Computed values

When a Mn$_2$Pt$_5$Zn(100) slab (Pbam) (5.4 Å thick) is calculated with HSE06, the work function is 4.61 eV.
When a thin (100)-oriented layer of SbSiTi (slab thickness of about 9 Å, indexed in the ordered cell, Ti atoms nearest the surface replaced with V) is calculated with PBEsol, the work function is 4.57 eV.
When a thin (010)-oriented layer of Ni$_2$PPd (~8 Å thick, indexed on the ordered crystal's axes) is calculated with r2SCAN, the work function is 4.70 eV.
When a Ca$_3$La$_2$(11$\bar{2}$0) slab (R$\bar{3}$m) (7.5 Å thick) is calculated with r2SCAN+SOC, the work function is 2.78 eV.
When a NiZn$_3$Zr$_4$(110) slab (P4/mmm) (4.6 Å thick) is calculated with HSE06, the work function is 3.82 eV.
When an AuPdSbSn(11$\bar{2}$0) slab (P3m1) (6.3 Å thick) is calculated with PBEsol, the work function is 4.58 eV.
We ran r2SCAN+D4 on an AlLa$_2$Si(100) slab (P2$_1$/m) (5.8 Å thick) and found that its work function is 3.30 eV.
When the (11-20) surface of SrCuGe (P-6m2) (8.3 Å film) is calculated with r2SCAN+D3(BJ)+SOC, the work function is 3.37 eV.
When a Mo$_4$NbW$_5$(110) slab (P4/mmm) (8.9 Å thick) is calculated with HSE06, the work function is 4.81 eV.
We ran PBEsol on a thin (11$\bar{2}$0)-oriented layer of AuGeLa (~9 Å thick, indexed on the ordered crystal's axes) and found that its work function is 3.72 eV.
When a GaPd$_2$Sc(10$\bar{1}$0) slab (P6$_3$/mmc) (11.1 Å thick) is calculated with mBEEF, the work function is 3.77 eV.
We ran r2SCAN on the (111) surface of UGe3 (Pm-3m) (7.2 Å film) and found that its work function is 4.13 eV.